DFT results

The v<sub>Pt</sub> (q = 0) defect in L12 Pt<sub>3</sub>Al was studied in r²SCAN with the RPA's correction, where its RPA-corrected E<sub>f</sub>(V_Pt) equals 1.85 eV.

A neutral Pt vacancy in Pt7Ag [Fm-3m] was studied in r²SCAN with the RPA's correction, where its RPA-corrected E<sub>f</sub>(V_Pt) equals 1.25 eV.

Within r²SCAN with the RPA's correction, the v<sub>Pt</sub> (q = 0) defect in Pt<sub>7</sub>Sn [Fm-3m, cubic] is found to have a RPA-corrected E<sub>f</sub>(V_Pt) of 1.04 eV.

A neutral Pt vacancy in Pt5AlSb [P4/mmm] was studied in r²SCAN with the RPA's correction, where its RPA-corrected E<sub>f</sub>(V_Pt) equals 1.16 eV.